| compound | symmetry | system | method | remark | result | experiment |
|---|---|---|---|---|---|---|
| amorphous Si₃N₄ film surface with NH₂ and NH site densities of 4.3 and 4.3 nm⁻², respectively | - | reaction N-H* + MoO2Br2 → N-MoOBr2(OH)*, 1.16 nm² cell, gas at 10 Pa | transition-state theory on rev-vdW-DF2//r2SCAN+rVV10 | this method missed its lab check on sticking probabilities; a lower path may exist; its edge-sharing tetrahedra may be unusually reactive; one patch of a glass that a learned potential made; the slab has a lower form; with estimated vibrations | log10 k_fwd (k_fwd in s⁻¹, adsorbed reactant) at 250 °C 5.1 | - |
| amorphous In-Ga-Zn-O (In:Ga:Zn = 1:3:2) | - | H atom (neighbours Ga at 1.55 Å (which has 3 O); nearest O at 2.48 and 2.64 Å) at an O vacancy holding one H (charge -1; as H on metal; the missing O was bonded to 3 Ga; nearest metals Ga at 1.4 Å, In at 2.1 Å, Zn at 2.4 Å, Ga at 3.3 Å and Ga at 3.4 Å) | r2SCAN meta-GGA | such values missed their lab check, which had only other elements; a learned potential made the glass; metals trap two of the electrons, and in HSE06 such forms are almost never as stable as charge +1 | nuclear quadrupole coupling constant C_Q of ²H 0.074 MHz; quadrupolar asymmetry parameter ηQ 0.08 | - |
| gas-phase electron-impact dissociative ionization NiCl(NH₂) + e⁻ → Cl⁺ + Ni(NH₂) + 2e⁻ | - | - | ωB97M-V//ωB97X-D3(BJ) | not checked against measurements | 0 K thermochemical threshold energy 17.18 eV | - |
| D022 Al3Hf(112) with 7.8 O atoms per nm², deposited at random and annealed | - | mean of 2 samples, 116 Å² surface cell | r2SCAN meta-GGA | not checked against measurements | share of surface-reflected electrons that conserve k∥ 0.43; electron interband reflection coefficient 0.34 | - |
| corundum (Al₂O₃) | - | indium substituting for aluminum, charge +1, spin 1/2, about C1 symmetry, nucleus: Al with 6 O at 1.82 to 1.96 Å, 1.95 Å from the atom with the most spin | r2SCAN on HSE06 geometries | - | site spin magnetisation (Voronoi-cell integration) -0.004 electrons | - |
| the reaction cyclo[C(C(C)(CH))CHCHC(CH2)CHCH]* → cyclo[C(CC)CHCHC(CH2)CHCH]* + CH* on Ru(0001) | - | - | harmonic transition-state theory on rev-vdW-DF2 | this method missed its lab check on barriers | log10 of the forward rate constant in s⁻¹ at 200 °C 4.3; log10 of the forward rate constant in s⁻¹ at 300 °C 5.9; log10 of the forward rate constant in s⁻¹ at 400 °C 7.0; log₁₀(k_−1/s⁻¹), reverse step, per site with θ = 1 for each reacting adsorbate, T = 300 °C 3.0 | - |
| cubic ZnSe | - | gold substituting for zinc | HSE06 hybrid DFT | spin-orbit coupling matters here, and is left out; a charge may not be stable; less sure for a partly filled d or f shell; the host's gap may be too narrow | ε(+1/0) − Ev 0.17 eV; Ec − ε(+1/0) 2.25 eV; ε(0/−1) − Ev 0.80 eV; Ec − ε(0/−1) 1.62 eV | ZnSe (F-43m): defect level above the valence band 550 meV, or 0.55 eV (for Au, acceptor), defect level above the valence band 550 meV (for Au, acceptor, approximate value, photoluminescence) |
| monoclinic (P21/c) Hf0.5Zr0.5O2 with Ba on 6.25% of the cation sites and compensating vacancies on 3.12% of the O sites | - | clamped to the polar phase's (001) plane at +2% biaxial strain, in its own lowest orientation, one quasi-random Hf15Zr15Ba2O62 cell | r2SCAN+rVV10 | not checked against measurements | theoretical bandgap (counting any defect levels) 4.27 eV | - |
| the first transition state in the aqueous cleavage of the Si-O bond of Si(OH)3-OSiH3 (a cluster model of SiO2) by H2O2 (keeping its O-O bond) | - | 3 further explicit waters, etchant at 1 mol/L, associative path; at this point: Si-O forms and H transfer | ωB97M-V/SMD//B3LYP-D4 | - | WBI(Si–O_leaving) 0.60; IAO partial charge of the central Si 1.88 e; IAO partial charge of the leaving oxygen atom -1.04 e; Wiberg index for the partially formed Si-O bond 0.37 | - |
| β-Ga₂O₃ film (C2/m phase, (2̄01) orientation, free-standing, 6 cation layers) | - | indexed on a 12.2 × 3.0 × 5.8 Å cell, 2×1 cell, with 1 NH3 taken up on each face per 45 Å² cell | r2SCAN+rVV10 | not checked against measurements; sensitive to the arrangement of H | ⟨d(NH₂–cation)⟩ for NH₂ shared by 2 cations (higher-vacuum-level surface) 2.04 Å; atoms-in-molecules (AIM) charge averaged over NH₂ species bonded to 2 cations on the face with the higher-lying vacuum level -0.51 e; mean bond length of oxygen with 2 cation neighbours on the face of higher vacuum level E_vac 1.82 Å; mean Bader charge qB of oxygen with 2 cation neighbours at the face where the vacuum level is higher -1.27 e; mean bond length of oxygen with 3 cation neighbours on the face of higher vacuum level E_vac 1.90 Å; mean Bader charge qB of oxygen with 3 cation neighbours at the face where the vacuum level is higher -1.29 e | - |
| amorphous In2O3 | - | O atom (bonded to 4 In; 3.90 Å from the defect) at an O vacancy holding one H (charge -1; as H on metal; the missing O was bonded to 3 In; nearest metals In at 1.4 Å, In at 1.9 Å, In at 2.3 Å, In at 3.1 Å and In at 3.8 Å) | r2SCAN meta-GGA | such values missed their lab check; a learned potential made the glass; metals trap two of the electrons, and in HSE06 such forms are almost never as stable as charge +1 | nuclear quadrupole coupling constant C_Q of ¹⁷O 2.66 MHz; quadrupolar asymmetry parameter ηQ 0.29 | - |
| an O vacancy holding one H in amorphous InGaZnO4 of low density (4.75 g/cm³) | - | charge 0, with H bonded to Ga at 1.57 Å, In at 2.17 Å, and 2.54 Å from the nearest O | r2SCAN meta-GGA | a learned potential made the glass | Bader atomic charge of H -0.41 e | - |
| the gas-phase dissociative ionization e⁻ + AsMe2(iPr) → AsMe2 + iPr⁺ + 2 e⁻ | - | - | ωB97M-V//ωB97X-D3(BJ) | not checked against measurements | 0 K thermochemical threshold energy 9.76 eV | - |
| Nb4N5 | I4/m | r2SCAN structure | PBEsol + Boltzmann transport with a constant mean free path | the same calculation in r2SCAN missed its lab check; so anisotropic that a polycrystal's value can lie far from the mean | Hall carrier density at 295 K from the absolute value of the average Hall coefficient 1.31 ×10²² cm⁻³; Hall mobility per nm of mean free path at 295 K 3.24 cm2/V·s | - |
| Ir(111) surface with a 1/4 ML (2×2) oxygen overlayer in fcc hollow sites | - | C atom (in C14H17Ru; bonded to H, 2 C and Ru; one of 8 alike) of the adsorbed product of the step Ru(EtCp)2 → C14H17Ru* + H* (Ru(EtCp)2 dissociates at a C-H bond of an ethyl's CH3), coverage 0.98 per nm² | r2SCAN+rVV10 | the product may have lower forms | d_C-H 1.08 Å; bond length d(C-C) 1.43 Å; d_C-Ru 2.18 Å; height h above the top non-H atom of the adsorbate-free slab 4.1 Å | - |
| gaseous Ge(vinyl)3 | - | name: trivinylgermanium | PBE0-D3(BJ)//ωB97X-D3(BJ) | not checked against measurements | IE_v 6.85 eV; adiabatic IE 6.13 eV; vertical EA 0.96 eV; adiabatic electron affinity 1.53 eV; anion VDE 2.12 eV | - |
| AlN(0001) with a mixed 3:1 NH₂:NH₃ termination, one group on every top Al atom | - | reaction N-H* + Ru(EtCp)(dmpd) → N-Ru(dmpd)* + EtCpH (Ru(EtCp)(dmpd) = (2,4-dimethylpentadienyl)(ethylcyclopentadienyl)ruthenium), 1.00 nm² cell | r2SCAN+rVV10 | crowded by its periodic images; the polar slab has an unscreened field | dTS(H–C) of the bond formed in the reaction 1.08 Å; dTS(Ru–N) of the bond formed in the reaction 2.39 Å; N–H separation at the saddle point for the bond that breaks 2.74 Å; lower bound on the magnitude of the imaginary vibrational frequency at the transition state 107 cm-1 | - |
| gas-phase reaction TiCl4 + cyclo[CH2SiH2CH2SiH2] → Ti(CH2SiH2CH2SiH2Cl)Cl3 | - | second reactant: a molecular model of a carbosilane ring of two Si; surface modeled: a low-k organosilicate | PBE0-D3(BJ)//ωB97X-D3(BJ) | not checked against measurements | heat of reaction ΔH at 298 K -44.1 kJ/mol | - |
| HfZrO₄ | Pc | hydrogen–vacancy defect pair (Hᵢ–V_{O}), polar orthorhombic phase, Hf and Zr in alternate (001) planes, charge -2, spin 1/2, on the O site with 1 Hf and 2 Zr at a mean 2.11 Å, about C1 symmetry, nucleus: O with 2 Hf at 2.02 to 2.08 Å and 1 Zr at 2.15 Å, 3.24 Å from the atom with the most spin | PBEsol on HSE06 geometries | - | ¹⁷O A_iso -8.13 MHz; oxygen-17 anisotropic hyperfine constant b, defined by A∥ = a + 2b -4.67 MHz; ¹⁷O quadrupole coupling constant 1.61 MHz; site spin magnetisation (Voronoi-cell integration) 0.052 electrons | - |
| cleavage of the Ge–H bond in the SiGe cluster model GeH(SiH₃)₂–H by HF in aqueous solution | - | 3 further explicit waters, etchant at 1 mol/L, direct path with no adduct | ωB97M-V/SMD//B3LYP-D4 | this method missed its lab check | electronic energy change on forming the reactant complex from the isolated reactants -18.3 kJ/mol; electronic energy of the transition state relative to the separated reactants (Ge-F forms, Ge-H breaks and 4 H transfers) 102.9 kJ/mol; product complex (PC) electronic energy relative to infinitely separated reactants -5.6 kJ/mol | - |
| gaseous OsCl | - | name: osmium monochloride | ωB97M-V//ωB97X-D3(BJ) | - | Os-centred 6s character of the orbital holding the additional electron in the structurally relaxed anion 68 %; Os-centred 5d character of the orbital holding the additional electron in the structurally relaxed anion 29 %; root-mean-square radius of the excess electron's orbital at the optimized anion geometry 1.8 Å | - |
| CO⁺ + RuCl₂(CO) + 2e⁻ fragmentation channel of gas-phase RuCl₂(CO)₂ under electron impact | - | - | B2GP-PLYP-D3(BJ)//ωB97X-D3(BJ) | not checked against measurements | 0 K thermochemical threshold energy 15.87 eV | - |
| methylated amorphous SiO2 (a model of SiOCH), with 2.8 Si-CH3 and 1.4 OH per nm² | - | reaction CF3COOH → C2HO2F3(CH3)* (in which the surface's Si-C bond parts, with what it took from the surface in brackets), 1.45 nm² cell | r2SCAN+rVV10 | this method missed its lab check on barriers; one patch of a glass that a learned potential made; the slab may have a lower form | surface reaction barrier starting from the adsorbed state 2.68 eV; TS energy relative to separated reactants 1.85 eV | - |
| ZrO2 | P42/nmc | Sb on Zr's site | DD-RSH-CAM | - | shortest Sb–O bond length, q = +1 1.92 Å; distance of the Sb atom from the lattice site, charge +1 0.29 Å; shortest Sb–O bond length, q = -1 2.21 Å; distance of the Sb atom from the lattice site, charge -1 0.03 Å | - |